orthorhombic PdTa2 [Fmmm, No. 69] / PBEsol / mean density of states in a window of roughly ±0.2 eV centred on E_F: 0.751 states/eV per atom / average Fermi velocity: 4.629 10⁵ m/s / G_H: 67.08 GPa / modulus of elasticity (Hill average): 182.6 GPa / Poisson's ratio ν_H in the Hill approximation: 0.361 / longitudinal wave velocity of the polycrystalline aggregate: 4.425 km s⁻¹
cubic AuMgSb [F-43m, No. 216], (110) surface plane, 11.4 Å slab / r2SCAN+D3(BJ) / mean density of states in a window of roughly ±0.2 eV centred on E_F: 0.201 states/eV per atom
cubic MoNb [Pm-3m, No. 221], (110) surface plane, 13.6 Å slab / r2SCAN / mean density of states in a window of roughly ±0.2 eV centred on E_F: 0.789 states/eV per atom
monoclinic CoY2Si2 [C2/m, No. 12], (010) surface plane, 6.1 Å slab / r2SCAN / mean density of states in a window of roughly ±0.2 eV centred on E_F: 0.517 states/eV per atom / spin polarization near E_F: -17.84 % / max. atomic spin moment m_s: 1.516 μB
CoRu4, (0001) thin film, roughly 11 Å in thickness, a {111} face of the cubic parent, outermost ruthenium substituted with iron / HSE06 / mean density of states in a window of roughly ±0.2 eV centred on E_F: 0.488 states/eV per atom / spin polarization near E_F: -32.61 % / max. atomic spin moment m_s: 3.428 μB
monoclinic Ag2PtBa4 [C2/m, No. 12] / r2SCAN+D3(BJ)-ATM / mean density of states in a window of roughly ±0.2 eV centred on E_F: 0.562 states/eV per atom
tetragonal CuRuNb [I4mm, No. 107], (110) surface plane, 4.6 Å slab / HISS / mean density of states in a window of roughly ±0.2 eV centred on E_F: 0.586 states/eV per atom
tetragonal Cu4Rh3 [I4/mmm, No. 139] / PBEsol / mean density of states in a window of roughly ±0.2 eV centred on E_F: 0.992 states/eV per atom
tetragonal CuNiCo [P4mm, No. 99] / LDA / mean density of states in a window of roughly ±0.2 eV centred on E_F: 1.094 states/eV per atom / spin polarization near E_F: -67.19 % / max. atomic spin moment m_s: 1.670 μB
tetragonal Au2SrP [I-4m2, No. 119], (100) surface plane, 4.3 Å slab / r2SCAN / mean density of states in a window of roughly ±0.2 eV centred on E_F: 0.455 states/eV per atom
orthorhombic Ir2Si [Pnma, No. 62], (010) surface plane, 6.0 Å slab / PBEsol / mean density of states in a window of roughly ±0.2 eV centred on E_F: 0.843 states/eV per atom
rhombohedral AgPt2Mg4 [R-3m, No. 166], (0001) surface plane, 14.2 Å slab / LDA / mean density of states in a window of roughly ±0.2 eV centred on E_F: 0.342 states/eV per atom
monoclinic Sr2N2Cl [C2/c, No. 15], (010) surface plane, 4.1 Å slab / r2SCAN / mean density of states in a window of roughly ±0.2 eV centred on E_F: 0.435 states/eV per atom
monoclinic SnWS4 [Cm, No. 8] / r2SCAN / mean density of states in a window of roughly ±0.2 eV centred on E_F: 0.254 states/eV per atom
monoclinic Pd2Ca2Ge [C2/c, No. 15], (100) surface plane, 9.4 Å slab / r2SCAN / mean density of states in a window of roughly ±0.2 eV centred on E_F: 0.425 states/eV per atom
VHfNbC3 [P3m1], (11-20) surface, 4.7 Å film / r2SCAN / mean density of states in a window of roughly ±0.2 eV centred on E_F: 0.417 states/eV per atom